## Pb3Sn in P63/mmc, (0001) surface, 14.1 Å film
DFT-PBEsol results
E_surf: 0.43 J m-2